First-principles data

When a neutral Se vacancy defect in ordered W0.5Mo0.5S1.5Se0.5 (P3m1, no. 156) (cell size N_atoms = 24) is calculated with DFT (LDA), the calculated gap between filled and empty levels is 0.132 eV.